[DD-RSH-CAM] monoclinic Al7 In1 N8 (Cm, monoclinic), Mg on the Al site, an ordered alloy, on the 2a site with 4 N neighbours at a mean 1.91 Å (remark: a further charge may be stable; this method missed its lab check): highest thermodynamically stable charge state = 1 e
[DD-RSH-CAM] cubic Al3 Ga1 P4 (P4̄3m, cubic), H in an interstitial position, an ordered alloy (remark: a lower state may be missing; this method missed its lab check): highest thermodynamically stable charge state = 1 e, lowest stable charge state q = -1 e